At the DFT (r2SCAN) level, the neutral Sn vacancy in rhombohedral ordered Sn0.25Si0.75 (R3m, No. 160) (28-atom cell) shows a mean outward relaxation of the nearest neighbours around the defect of -0.495 Å and a maximum change in position of a host atom of 0.685 Å.
According to DFT-PBE, a neutral Se-on-S antisite in Li3PS2Se2 (Fmm2) (32-atom cell) (remark: doubtful: the result may have an error that comes from the set-up or the analysis) has a mean outward relaxation of the nearest neighbours around the defect of 0.055 Å.
According to DFT (r2SCAN), the neutral Ga vacancy (site 2 of 3) in trigonal indium gallium aluminum antimonide InGa3Al2Sb6 (P3m1, No. 156) (36-atom cell) has a mean outward relaxation of the nearest neighbours around the defect of -0.263 Å and a maximum change in position of a host atom of 0.278 Å.
According to DFT-PBEsol, a neutral Ge-on-Si antisite (site 9 of 10) in triclinic Ge2Si5 (P1, No. 1) (28-atom cell) has a mean outward relaxation of the nearest neighbours around the defect of 0.039 Å and a maximum change in position of a host atom of 0.042 Å.
According to DFT-PBEsol, the neutral Ag vacancy (next to 8 Li and 4 Sb) in tetragonal silver lithium bismuth antimonide Ag2Li4BiSb (P4/nmm, No. 129) (32-atom cell) has a mean outward relaxation of the nearest neighbours around the defect of -0.105 Å and a maximum change in position of a host atom of 0.179 Å.
At the DFT (r2SCAN) level, the neutral Ta vacancy (site 1 of 2) in monoclinic yttrium scandium tantalum oxide YScTa2O8 (P2, No. 3) (24-atom cell) shows a mean outward relaxation of the nearest neighbours around the defect of 0.257 Å and a maximum change in position of a host atom of 0.767 Å.
According to DFT-PBEsol, a neutral Pd-on-Si antisite in tetragonal platinum palladium silicide PtPdSi (I-4m2, No. 119) (24-atom cell) has a mean outward relaxation of the nearest neighbours around the defect of 0.111 Å and a maximum change in position of a host atom of 0.113 Å.
According to rev-vdW-DF2, the neutral Se vacancy (site 1 of 4) in orthorhombic tantalum niobium tungsten selenide TaNbW2Se8 (Pmm2, No. 25) (24-atom cell) has a mean outward relaxation of the nearest neighbours around the defect of 0.182 Å and a maximum change in position of a host atom of 0.352 Å.
At the DFT-PBE level, a neutral Hf-on-Ta antisite in hexagonal hafnium tantalum nitride HfTaN2 (P-6m2, No. 187) (36-atom cell) shows a mean outward relaxation of the nearest neighbours around the defect of 0.034 Å and a maximum change in position of a host atom of 0.037 Å.
According to PBE+D3(BJ), the neutral Ga vacancy in rhombohedral gallium sulfide GaS (R-3m, No. 166) (under +2.4% of biaxial strain in the (0001) plane, 52-atom cell) has a mean outward relaxation of the nearest neighbours around the defect of -0.597 Å and a maximum change in position of a host atom of 1.198 Å.
According to DFT (r2SCAN), a neutral Al vacancy in MgCuAl2 (Cmcm) (32-atom cell) has a mean outward relaxation of the nearest neighbours around the defect of -0.028 Å and a maximum change in position of a host atom of 0.169 Å.
At the DFT-PBEsol level, the neutral Se vacancy (site 1 of 2) in monoclinic ordered PbSe0.8Te0.2 (C2/m, No. 12) (30-atom cell) shows a mean outward relaxation of the nearest neighbours around the defect of -0.094 Å and a maximum change in position of a host atom of 0.142 Å.
At the DFT-PBE level, the neutral Si vacancy (site 2 of 2) in tetragonal InSi2TaO8 (I-4m2, No. 119) (36-atom cell) shows a mean outward relaxation of the nearest neighbours around the defect of 0.083 Å and a maximum change in position of a host atom of 0.189 Å.
At the DFT-PBE level, a neutral C vacancy in TiMoC2 (R-3m) (28-atom cell) shows a mean outward relaxation of the nearest neighbours around the defect of 0.119 Å and a maximum change in position of a host atom of 0.128 Å.
According to DFT-PBE, the neutral Zn vacancy in B3 ZnO (32-atom cell) has a mean outward relaxation of the nearest neighbours around the defect of 0.223 Å and a maximum change in position of a host atom of 0.223 Å.
At the PBE+D3(BJ) level, the neutral Cl vacancy in hexagonal BiTeCl (P6_3mc, No. 186) (under +1.6% of biaxial strain in the (0001) plane (on the ordered crystal's own axes), 24-atom cell) shows a mean outward relaxation of the nearest neighbours around the defect of -0.134 Å and a maximum change in position of a host atom of 0.237 Å.
At the DFT-PBEsol level, a neutral Mg-on-Zn antisite in rhombohedral ordered Mg0.5Zn0.5O (R-3m, No. 166) (52-atom cell) shows a mean outward relaxation of the nearest neighbours around the defect of -0.021 Å and a maximum change in position of a host atom of 0.022 Å.
According to DFT (r2SCAN), a neutral Nb-on-Al antisite (site 1 of 5) in trigonal Nb-Mo-Al compound NbMoAl10 (P312, No. 149) (36-atom cell) has a mean outward relaxation of the nearest neighbours around the defect of 0.021 Å and a maximum change in position of a host atom of 0.096 Å.
At the DFT-PBEsol level, a neutral Cl-on-Ca antisite in monoclinic CaCH2O3Cl (C2/m, No. 12) (32-atom cell) shows a mean outward relaxation of the nearest neighbours around the defect of 0.094 Å and a maximum change in position of a host atom of 0.490 Å.
At the r2SCAN+D3(BJ) level, a neutral Nb vacancy (site 1 of 2) in Nb2WMoSe8 (Pmm2) (24-atom cell) shows a mean outward relaxation of the nearest neighbours around the defect of 0.054 Å and a maximum change in position of a host atom of 0.540 Å.
At the DFT-PBEsol level, a neutral N-on-C antisite in Zr3CN2 (P-3m1) (36-atom cell) shows a mean outward relaxation of the nearest neighbours around the defect of 0.008 Å and a maximum change in position of a host atom of 0.021 Å.
At the DFT-PBEsol level, the neutral Sn vacancy in cubic Fe-Sn compound Fe3Sn (Fm-3m, No. 225) (32-atom cell) shows a mean outward relaxation of the nearest neighbours around the defect of -0.494 Å and a maximum change in position of a host atom of 0.880 Å.
According to DFT (r2SCAN), the neutral Ga vacancy in L12 LuGa3 (32-atom cell) has a mean outward relaxation of the nearest neighbours around the defect of -0.040 Å and a maximum change in position of a host atom of 0.070 Å.
According to DFT-PBE, a neutral vanadium-on-Re antisite in orthorhombic vanadium rhenium tantalum oxide VRe2TaO8 (Cmmm, No. 65) (24-atom cell) (remark: doubtful) has a mean outward relaxation of the nearest neighbours around the defect of -0.010 Å and a maximum change in position of a host atom of 0.058 Å.